{"formula": "an O vacancy near the interface of amorphous SiO2 on amorphous InGaZnO4", "case": "5.9 Å into the amorphous SiO2 from interface 2, total charge 0, reaction: Si-Si + a free H atom → Si• + H-Si, or a bridge of H", "xc": "RPBE", "remark": "one path at one site in one model; the start is hardly a minimum; not checked against measurements", "energy of the initial state relative to the neutral site alone and a free H atom [eV]": 0.14}
{"formula": "F atom loss from gaseous TiF(OH)2 to form Ti(OH)2", "xc": "PBE0-D3(BJ)//ωB97X-D3(BJ)", "remark": "not checked against measurements", "bond strength (BDE, 0 K) [eV]": 6.23}
{"formula": "clean Cu(111) surface", "case": "etch step CHF3(g) → CHF2 (on 1 Cu) + F (on 3 Cu) (CHF3 breaking its C-F bond), 0.88 nm² cell", "xc": "r²SCAN+rVV10", "Bader atomic charge of the reacting carbon atom in the transition-state structure [e]": 1.48, "Bader atomic charge of the reacting fluorine atom in the transition-state structure [e]": -0.70}
{"formula": "clean Rh(111) surface", "case": "N atom (bonded to 2 C and Hf) of intact adsorbed Hf(NMe2)4, coverage 1.01 per nm²", "xc": "r²SCAN ΔSCF on r²SCAN+rVV10 geometries", "remark": "not checked against measurements", "N 1s core-level shift in the initial-state approximation, referenced to N bonded to 2 C and Hf in gaseous tetrakis(dimethylamido)hafnium and vacuum-aligned by adding the adsorbate-free surface's work function [eV]": 1.70}
{"formula": "gaseous HfCl2Br2", "case": "name: dibromodichlorohafnium", "xc": "CCSD(T)//ωB97X-D3(BJ)", "remark": "not checked against measurements", "IE_v [eV]": 11.10, "ionization energy (adiabatic) [eV]": 10.65, "vertical first electron affinity [eV]": 0.62, "electron affinity E(optimized neutral) − E(optimized anion) [eV]": 1.22, "vertical detachment energy of the anion [eV]": 2.18}
{"formula": "amorphous InGaZnO4", "case": "O atom (bonded to 1 In and 3 Zn at 1.94 to 2.13 Å), defect-free, quenched sample 7", "xc": "r²SCAN", "remark": "such values missed their lab check; a learned potential made the glass; the sign means little, as η is near 1", "¹⁷O quadrupolar coupling constant C_Q [MHz]": 1.25, "electric field gradient asymmetry parameter": 0.92}
{"formula": "ZrCu", "sg": "#11", "case": "r2SCAN structure, axes a < b < c", "xc": "HSE06 + Boltzmann transport with a constant relaxation time", "remark": "the same calculation in r2SCAN missed its lab check on Hall coefficients for a constant mean free path; the lattice has imaginary phonons at 295 K in one or more functionals; the mean Hall coefficient's sign depends on the scattering that is assumed", "direction-averaged ordinary low-field Hall coefficient RH at 295 K (negative for electrons) [×10⁻¹⁰ m³/C]": 0.008}
{"formula": "(Ba, Ta) co-doped anatase TiO2 (1 Ba_Ti + 2 Ta_Ti in 16 f.u.)", "case": "lowest arrangement found, stress-free, space group P1, the ideal anatase cell's axes a ≤ b, single domain at 0 K and fixed strain", "xc": "DFT-LDA", "remark": "the same calculation in r2SCAN+rVV10 missed its lab check; the cell is polar, so this may be a frozen ferroelectric's response", "differential permittivity along b averaged over fields from −1 to +1 MV/cm": 41.2, "ΔPb at 1 MV/cm (stiffer polarity) [μC/cm²]": 3.54, "Wst (1 MV/cm, E ∥ b, stiffer sense) [J/cm³]": 1.76, "induced polarisation along the b axis at 1 MV/cm (softer polarity) [μC/cm²]": 3.58, "b-axis energy storage density (ESD) at 1 MV/cm in the softer sense [J/cm³]": 1.79}
{"formula": "BCl3 adsorbed on hydroxylated α-Al2O3(0001), with 15.3 bridging OH per nm²", "case": "coverage 0.73 per nm², intact", "xc": "ωB97M-V//r²SCAN+rVV10", "remark": "not checked against measurements; a bond of the surface opens", "Ead (negative values indicate attraction to the surface) [eV]": -1.53}
{"formula": "interstitial Al in amorphous HfO2", "case": "charge +3, Fermi level at mid-gap, mean over cells' lowest sites", "xc": "r²SCAN+rVV10 on r²SCAN geometries", "remark": "not checked against measurements; a learned potential made the glass; the glass settled further in some cells", "formation energy with μ_Al = E(bulk Al) [eV]": -3.38, "insertion energy relative to an isolated Al atom [eV]": -7.12}
{"formula": "reaction of [Ga(H2O)6]³⁺ with C2H3N3 in water to yield [Ga(C2H3N3)(H2O)5]³⁺ and H2O", "case": "ligand, in any protonation state: 1,2,3-triazole", "xc": "DLPNO-CCSD(T)/CBS//B3LYP-D4 plus ωB97M-V/SMD solvation with no outer waters", "remark": "the same calculation in ωB97M-V/SMD missed its lab check; the method's mean absolute error on like measurements is 9.5 log units", "log10 of the association constant at 25 °C": 1.9}
{"formula": "hydrogenated amorphous silicon carbonitride (SiCN:H) with 39% H (modelled as Si36N22C28H54)", "case": "reaction Si-CH3 + HF → Si-F + CH4 of one molecule with one Si-CH3 bond, at one 1.85 Å bond picked for a low product, with the attacked Si bonded to 2 N and 2 C, and the leaving C to 3 H and 1 Si at angles of 108°, 110° and 114° to the bond", "xc": "PBE0-D3(BJ) on r²SCAN+rVV10 geometries", "remark": "the same calculation in r2SCAN+rVV10 missed its lab check on reaction energies; the glass is a bond-switching model", "energy of reaction (referenced to the free gas and pristine glass, with the byproduct desorbed to the gas phase, negative when favorable) [eV]": -1.95}
{"formula": "hexafluorobutadiene adsorbed on Si(110), with one H on each top Si atom", "case": "coverage 0.80 per nm², intact", "xc": "r²SCAN+rVV10", "total Bader charge summed over the adsorbate atoms, net of nuclear charge [e]": -0.03, "shift in the local vacuum level above the surface upon adsorption [eV]": -0.08}
{"formula": "Si2N2O", "sg": "Cmc21", "case": "N on O's site, charge 0, spin 1/2, about Cs symmetry, nucleus: Si with 1 O at 1.62 Å and 3 N at 1.72 to 1.73 Å, 3.87 Å from the atom with the most spin, mean of 2 alike", "xc": "PBEsol on HSE06 geometries", "remark": "the isotropic part lacks core polarization", "isotropic ²⁹Si hyperfine parameter A_iso [MHz]": 1.66, "axial component b of the ²⁹Si hyperfine tensor (A∥ = a + 2b) [MHz]": -0.31}
{"formula": "amorphous Ga2O3", "case": "O atom (neighbours Ga at 1.82 Å (which has 3 O), Ga at 1.88 Å (4 O), Ga at 2.09 Å (6 O); 3.05 Å from the defect) at interstitial H (charge 0; as a hydroxyl; nearest metals Ga at 2.1 Å, Ga at 2.4 Å, Ga at 2.6 Å, Ga at 2.9 Å and Ga at 3.4 Å)", "xc": "r²SCAN", "remark": "a learned potential made the glass; this form is never the stable one in HSE06", "l = 0 component of the spin population in the atom's PAW augmentation sphere [electrons]": 0.008, "p-electron spin moment of the atom within its PAW sphere [electrons]": 0.077}
{"formula": "cation–anion codoped Pca2₁ Hf0.5Zr0.5O2 (Y on 6.25% of cation sites, F on 3.12% of anion sites)", "case": "stress-free, one quasi-random Hf15Zr15Y2O62F2 cell", "xc": "r²SCAN+rVV10", "remark": "not checked against measurements", "lattice constant a [Å]": 5.267, "unit-cell edge b [Å]": 5.058, "unit-cell dimension along the c axis [Å]": 5.088}